Computed values

With r²SCAN, we obtain for NbNiRuGa in I-4m2 an elastic stiffness constant C11 of 252 GPa, an elastic stiffness constant C12 of 220 GPa, an elastic stiffness constant C13 of 180 GPa, an elastic stiffness constant C33 of 323 GPa, an elastic stiffness constant C44 of 87.2 GPa and an elastic stiffness constant C66 of 161 GPa.
With r²SCAN, we obtain for Ca3Zn3Ga in C2/m an elastic stiffness constant C46 of 2.1 GPa.
With r²SCAN, we obtain for Pd3Cu7 in C2/m an elastic stiffness constant C46 of 11.7 GPa.
With r2SCAN+rVV10, we obtain for GaBi in P4/nmm an elastic stiffness constant C11 of 64.6 GPa, an elastic stiffness constant C12 of 26.8 GPa, an elastic stiffness constant C13 of 27.3 GPa, an elastic stiffness constant C33 of 27.6 GPa, an elastic stiffness constant C44 of 10.0 GPa and an elastic stiffness constant C66 of 10.8 GPa.
Calculations on CaMgPtGa in Amm2 with r²SCAN yield an elastic stiffness constant C11 of 98.7 GPa, an elastic stiffness constant C12 of 70.6 GPa, an elastic stiffness constant C13 of 33.7 GPa, an elastic stiffness constant C22 of 97.4 GPa, an elastic stiffness constant C23 of 38.3 GPa and an elastic stiffness constant C33 of 83.8 GPa.
With r²SCAN, we obtain for SrAg2TiS4 in I222 an elastic stiffness constant C44 of 13.3 GPa, an elastic stiffness constant C55 of 10.1 GPa and an elastic stiffness constant C66 of 15.8 GPa.
Calculations on Y6PTe5 in C2/m with r2SCAN+rVV10 yield an elastic stiffness constant C44 of 50.0 GPa, an elastic stiffness constant C55 of 50.5 GPa, an elastic stiffness constant C66 of 33.3 GPa, an elastic stiffness constant C15 of -18.9 GPa, an elastic stiffness constant C25 of 18.8 GPa and an elastic stiffness constant C35 of 1.3 GPa.
With r2SCAN+rVV10, we obtain for ThSnI6 in P-31c an elastic stiffness constant C11 of 29.2 GPa, an elastic stiffness constant C12 of 12.9 GPa, an elastic stiffness constant C13 of 14.3 GPa, an elastic stiffness constant C33 of 29.2 GPa, an elastic stiffness constant C44 of 11.8 GPa and an elastic stiffness constant C15 of 1.8 GPa.
With r²SCAN, we obtain for Ho4CoCd in F-43m an elastic stiffness constant C11 of 96.5 GPa, an elastic stiffness constant C12 of 45.4 GPa and an elastic stiffness constant C44 of 27.9 GPa.
Calculations on Ca5TaN5 in Pbcm with r²SCAN yield an elastic stiffness constant C11 of 161 GPa, an elastic stiffness constant C12 of 35.7 GPa, an elastic stiffness constant C13 of 74.4 GPa, an elastic stiffness constant C22 of 180 GPa, an elastic stiffness constant C23 of 57.2 GPa and an elastic stiffness constant C33 of 170 GPa.
With r²SCAN, we obtain for V3Mo3B4 in Amm2 an elastic stiffness constant C44 of 226 GPa, an elastic stiffness constant C55 of 224 GPa and an elastic stiffness constant C66 of 228 GPa.
Calculations on C26H34Ag2N10O6 in P-1 with r2SCAN+rVV10 yield an elastic stiffness constant C45 of -0.3 GPa, an elastic stiffness constant C46 of -2.1 GPa and an elastic stiffness constant C56 of 1.6 GPa.